Computed values

With r²SCAN, we obtain for wurtzite AlP (P63mc) (at 3 GPa) a mean atomic volume of 19.9 Å³/atom.